Simulation summary

r2SCAN+rVV10 gives the 121Sb Mössbauer spectrum of SrSb3 (C2/m) a site-averaged isomer shift δIS (rel. to InSb) of -1.22 mm/s.
r2SCAN+rVV10 predicts that 121Sb Mössbauer spectroscopy of Ca8BiSb5 (I-4, No. 82) has a site-averaged isomer shift δIS (rel. to InSb) of 1.06 mm/s.
r2SCAN+rVV10 gives the 121Sb Mössbauer spectrum of Sb4Se3S3 (Pmc21) a site-averaged isomer shift δIS (rel. to InSb) of -6.13 mm/s.
r2SCAN+rVV10 predicts that 121Sb Mössbauer spectroscopy of La8Sn3Sb3 (C2, No. 5) has a site-averaged isomer shift δIS (rel. to InSb) of 1.20 mm/s.
DFT-r2SCAN gives 121Sb Mössbauer spectroscopy of Ti2FeIrSb2 (R3m, No. 160) a site-averaged isomer shift δIS (rel. to InSb) of 2.83 mm/s.
r2SCAN+rVV10 predicts that 121Sb Mössbauer spectroscopy of Cs2BaPbSb2 (Pmc2_1, No. 26) has a site-averaged isomer shift δIS (rel. to InSb) of 0.27 mm/s.
r2SCAN+rVV10 predicts that 121Sb Mössbauer spectroscopy of Sr2Pd3InSb4 (P-4m2, No. 115) has a site-averaged isomer shift δIS (rel. to InSb) of 0.14 mm/s.
r2SCAN+rVV10 predicts that 121Sb Mössbauer spectroscopy of Ba3Pt2Sb4 (C2/m, No. 12) has a site-averaged isomer shift δIS (rel. to InSb) of 0.32 mm/s.
r2SCAN+rVV10 gives 121Sb Mössbauer spectroscopy of Sb3Se4 (C2/m, No. 12) a site-averaged isomer shift δIS (rel. to InSb) of -6.20 mm/s.
r2SCAN+rVV10 predicts that the 121Sb Mössbauer spectrum of Y2ZrSb3 (I4/mmm) has a site-averaged isomer shift δIS (rel. to InSb) of 1.52 mm/s.
DFT-r2SCAN predicts that 121Sb Mössbauer spectroscopy of Zr2GaSb3 (P-4m2, No. 115) has a site-averaged isomer shift δIS (rel. to InSb) of 0.62 mm/s.
DFT-r2SCAN predicts that 121Sb Mössbauer spectroscopy of Hf2CuSb3 (P-4m2, No. 115) has a site-averaged isomer shift δIS (rel. to InSb) of 0.80 mm/s.
DFT-r2SCAN gives 121Sb Mössbauer spectroscopy of La2ScIr4Sb3 (P-4m2, No. 115) a site-averaged isomer shift δIS (rel. to InSb) of 2.71 mm/s.
r2SCAN+rVV10 predicts that 121Sb Mössbauer spectroscopy of Sb2Te2S (Pnma, No. 62) has a site-averaged isomer shift δIS (rel. to InSb) of -5.11 mm/s.
r2SCAN+rVV10 predicts that 121Sb Mössbauer spectroscopy of La6Sb3TeSe2 (C2/m, No. 12) has a site-averaged isomer shift δIS (rel. to InSb) of 1.19 mm/s.
DFT-r2SCAN predicts that the 121Sb Mössbauer spectrum of La2Pt4GaSb3 (P-4m2) has a site-averaged isomer shift δIS (rel. to InSb) of 2.01 mm/s.
r2SCAN+rVV10 gives the 121Sb Mössbauer spectrum of Rb2BaCdSb2 (Pmc21) a site-averaged isomer shift δIS (rel. to InSb) of 0.75 mm/s.
r2SCAN+rVV10 gives 121Sb Mössbauer spectroscopy of Cs3In2Sb3 (Cmcm, No. 63) a site-averaged isomer shift δIS (rel. to InSb) of -0.11 mm/s.
DFT-r2SCAN gives 121Sb Mössbauer spectroscopy of YTaCo2Sb2 (Pmn2_1, No. 31) a site-averaged isomer shift δIS (rel. to InSb) of 2.71 mm/s.
r2SCAN+rVV10 predicts that 121Sb Mössbauer spectroscopy of Ca3PdSb2 (Pnma, No. 62) has a site-averaged isomer shift δIS (rel. to InSb) of 1.67 mm/s.
DFT-r2SCAN gives the 121Sb Mössbauer spectrum of BaNi5Sb3 (Cmcm) a site-averaged isomer shift δIS (rel. to InSb) of 1.99 mm/s.
r2SCAN+rVV10 gives 121Sb Mössbauer spectroscopy of Sn3Sb2Te (Fddd, No. 70) a site-averaged isomer shift δIS (rel. to InSb) of -1.04 mm/s.
DFT-r2SCAN predicts that 121Sb Mössbauer spectroscopy of NiCuSb4 (P2_1/c, No. 14) has a site-averaged isomer shift δIS (rel. to InSb) of -1.46 mm/s.
r2SCAN+rVV10 gives the 121Sb Mössbauer spectrum of Hg2Sb3I (C2/c) a site-averaged isomer shift δIS (rel. to InSb) of -1.59 mm/s.
DFT-r2SCAN gives 121Sb Mössbauer spectroscopy of Sb3O4F (P2/c, No. 13) a site-averaged isomer shift δIS (rel. to InSb) of -4.28 mm/s.
DFT-r2SCAN gives 121Sb Mössbauer spectroscopy of GdCuSb2 (P4/nmm, No. 129) a site-averaged isomer shift δIS (rel. to InSb) of 0.19 mm/s.
r2SCAN+rVV10 gives the 121Sb Mössbauer spectrum of Ba2Pd3SnSb4 (P-4m2) a site-averaged isomer shift δIS (rel. to InSb) of -0.20 mm/s.
DFT-r2SCAN predicts that the 121Sb Mössbauer spectrum of Sr2MgRh4Sb3 (P-4m2) has a site-averaged isomer shift δIS (rel. to InSb) of 1.94 mm/s.
r2SCAN+rVV10 predicts that 121Sb Mössbauer spectroscopy of Ba11GaSb9 (Iba2, No. 45) has a site-averaged isomer shift δIS (rel. to InSb) of 0.68 mm/s.
DFT-r2SCAN gives the 121Sb Mössbauer spectrum of Ti11Sb5 (I422) a site-averaged isomer shift δIS (rel. to InSb) of 2.28 mm/s.
r2SCAN+rVV10 gives the 121Sb Mössbauer spectrum of LaTiSb2 (P4/nmm) a site-averaged isomer shift δIS (rel. to InSb) of 0.42 mm/s.
DFT-r2SCAN gives the 121Sb Mössbauer spectrum of ZrTi2Pd4Sb4 (I-42m) a site-averaged isomer shift δIS (rel. to InSb) of 1.69 mm/s.